## hafnium trisulfide [P2<sub>1</sub>/m], (101)-oriented surface, S termination above S and HfS
r2SCAN+rVV10 results
outward relaxation of surface S atoms relative to the slab center: 0.05 Å

## Ag2HgSnTe2Se2 [C2, no. 5], (001) face, top layer half a plane of Hg, then Te
r2SCAN+rVV10 results
outward relaxation of surface Hg atoms relative to the slab center: -1.34 Å

## lanthanum yttrium selenide LaY<sub>3</sub>Se<sub>6</sub> [P2<sub>1</sub>/m], (30-1)-oriented surface, Se termination above 2 Se
r2SCAN+rVV10 results
outward relaxation of surface Se atoms relative to the slab center: -0.10 Å

## Ce<sub>3</sub>Ga intermetallic [Pm-3m], (111)-oriented surface, Ce<sub>3</sub>Ga termination above Ce<sub>3</sub>Ga
r2SCAN results
outward relaxation of surface Ga atoms relative to the slab center: -0.17 Å
outward relaxation of surface Ce atoms relative to the slab center: 0.01 Å

## zinc diselenite [C2/c], (110)-oriented surface, Se termination above O
r2SCAN results
outward relaxation of surface Se atoms relative to the slab center: -0.24 Å

## NiRh<sub>3</sub>Ga<sub>2</sub> intermetallic [P-3m1], (10-10)-oriented surface, RhGa termination above NiRh
r2SCAN results
outward relaxation of surface Rh atoms relative to the slab center: -0.15 Å
outward relaxation of surface Ga atoms relative to the slab center: -0.05 Å

## zirconium iridium silicide ZrIrSi [Pnma], (100)-oriented surface, Zr termination above Ir
r2SCAN results
outward relaxation of surface Zr atoms relative to the slab center: -0.22 Å

## LiNdTi2O6 [Pmc21], (010) surface, ending in 2 O over O and Li
r2SCAN results
outward relaxation of surface O atoms relative to the slab center: -0.21 Å

## HoPdBi intermetallic [F-43m], (110)-oriented surface, HoPdBi termination above HoPdBi
r2SCAN results
outward relaxation of surface Ho atoms relative to the slab center: -0.13 Å
outward relaxation of surface Pd atoms relative to the slab center: -0.16 Å
outward relaxation of surface Bi atoms relative to the slab center: 0.19 Å

## LaNi2Si [R-3m], (0001) surface, ending in half a plane of La over Ni
r2SCAN results
outward relaxation of surface La atoms relative to the slab center: -0.41 Å

## rock-salt ZrC [Fm-3m], (100) surface, ending in ZrC over ZrC
r2SCAN results
outward relaxation of surface Zr atoms relative to the slab center: -0.09 Å
outward relaxation of surface C atoms relative to the slab center: -0.02 Å

## BaMg<sub>2</sub>(PO<sub>4</sub>)<sub>2</sub> [R-3], (01-15)-oriented surface, O termination above O
r2SCAN results
outward relaxation of surface O atoms relative to the slab center: 0.05 Å